formula & symmetry & system & theory & remark & result \\
\hline
tetragonal Ta$_{4}$N$_{5}$ & I4/m, no. 87 & substitutional tin impurity at the tantalum site (SnTa) & DFT-r2SCAN & - & Bader charge on Sn 2.25 e; local magnetic moment on Sn 0 μB; relaxation volume 5.0 Å^3; nearest Sn–N separation 2.13 Å \\
hydroxylated wurtzite ZnO(0001) (5.6 bridging OH/nm²) & - & Sn atom (in C7H19N2Sn; bonded to 2 N and C, and to 2 O of the surface) of the adsorbed product of the step O-H* + Sn(iPr)(NMe2)3 → O-Sn(iPr)(NMe2)2* + HNMe2, adsorbate coverage of 0.92 per nm² & r2SCAN on r2SCAN+rVV10 geometries & the slab has an unscreened polarization field; the product may have lower forms & net Bader charge of the tin atom in the ground state 2.07 e; Bader charge on Sn in the core-hole state, including the charge of the hole 2.26 e; extra electrons in the adsorbate's Bader volumes with the core hole relative to the ground state (overestimate of charge transfer) 0.34 \\
interstitial Sn atom in amorphous SiOC with 9% C and no H & - & defect charge 0, ensemble average over cells & DFT-r2SCAN & the glass is a bond-switching model & Bader charge of Sn at the start of migration 1.14 e; net spin moment at the start of migration 0.0 μB; NN distance of Sn (initial state, IS, of the migration path) 2.01 Å; lattice strain energy of the amorphous network before the migration jump 4.45 eV \\
orthorhombic RhSi & Pnma, no. 62 & tin diffusing interstitially, lattice parameters b < a < c & DFT-r2SCAN & - & tin Bader net charge in the minimum-energy state 0.76 e; magnetic moment of the tin atom in the minimum-energy configuration 0 μB; relaxation volume in the lowest-energy state 24.3 Å^3; minimum Sn-Rh distance in the ground state 2.56 Å; minimum Sn-Si distance in the ground state 2.78 Å \\